Q: What does HSE06 give for Cu2CdSiSe4 [Pmn21] (+2.25% shear strain between [100] and [001])?
A: The lowest zone-center optical phonon frequency (negative if imaginary) is 43.38 cm^-1.